[HSE06] CoCu3 in Pm-3m, spins tetrahedral (remark: doubtful): energy relative to the state initialized with parallel spins = -9.423 meV per Co atom